Computed values

When the gas-phase reaction Pd(dmae)2 → Pd(dmae) + dmae (dmae: 2-dimethylaminoethoxo) is calculated with PBE0-D3(BJ) (remark: not checked against measurements), the BDE at 298 K is 375.3 kJ mol⁻¹ and the reaction entropy change at 298 K, 1 bar is 249 J/(mol K).

We ran r2SCAN-D4//PBE0-D3(BJ) on the gas-phase reaction Se(NEtMe)2 → Se(NEtMe) + NEtMe (remark: not checked against measurements) and found that its BDE at 298 K is 149.4 kJ mol⁻¹.

We ran ωB97M-V//PBE0-D3(BJ) on the gas-phase reaction Pd(CO)2 → Pd(CO) + CO (remark: not checked against measurements) and found that its BDE at 298 K is 122.2 kJ mol⁻¹, its Gibbs free energy change of the reaction at 298 K and 1 bar is 83 kJ mol⁻¹, its Gibbs free energy change of the reaction at 500 K and 1 bar is 56 kJ mol⁻¹ and its Gibbs free energy change of the reaction at 700 K and 1 bar is 29 kJ mol⁻¹.

When the gas-phase reaction WCl5(NHtBu) → WCl5 + NHtBu is calculated with PBE0-D3(BJ) (remark: not checked against measurements; spin-orbit coupling is treated only roughly), the BDE at 298 K is 203.5 kJ mol⁻¹ and the reaction entropy change at 298 K, 1 bar is 190 J/(mol K).

We ran PBE0-D3(BJ) on the gas-phase reaction SiH2Me2 → SiHMe2 + H and found that its BDE at 298 K is 371.0 kJ mol⁻¹ and its reaction entropy change at 298 K, 1 bar is 125 J/(mol K).

We ran ωB97M(2)//PBE0-D3(BJ) on the gas-phase reaction Ga(hmds)3 → Ga(hmds)2 + hmds (hmds: bis(trimethylsilyl)amido) (remark: not checked against measurements) and found that its BDE at 298 K is 398.9 kJ mol⁻¹.

We ran ωB97M(2)//PBE0-D3(BJ) on the gas-phase reaction ZnCl(OSiH3) → Zn(OSiH3) + Cl and found that its BDE at 298 K is 432.5 kJ mol⁻¹.

When the gas-phase reaction Fe(dmp)3 → Fe(dmp)2 + dmp (dmp: 3-dimethylaminopropyl) is calculated with PBE0-D3(BJ) (remark: not checked against measurements; a ground state's spin is unsure), the BDE at 298 K is 133.4 kJ mol⁻¹ and the reaction entropy change at 298 K, 1 bar is 241 J/(mol K).

When the gas-phase reaction HfCl3(NHtBu) → HfCl3 + NHtBu is calculated with PBE0-D3(BJ) (remark: not checked against measurements), the BDE at 298 K is 421.1 kJ mol⁻¹ and the reaction entropy change at 298 K, 1 bar is 186 J/(mol K).

When the gas-phase reaction Ti(tBu)(OMe)3 → Ti(OMe)3 + tBu is calculated with CCSD(T)//PBE0-D3(BJ), the BDE at 298 K is 220.0 kJ mol⁻¹.

We ran r2SCAN-D4//PBE0-D3(BJ) on the gas-phase reaction Nb(NtBu)(NEtMe)3 → Nb(NtBu)(NEtMe)2 + NEtMe (remark: not checked against measurements) and found that its BDE at 298 K is 327.2 kJ mol⁻¹.

When the gas-phase reaction WF5(NH2) → WF5 + NH2 is calculated with r2SCAN-D4//PBE0-D3(BJ) (remark: not checked against measurements), the BDE at 298 K is 347.3 kJ mol⁻¹.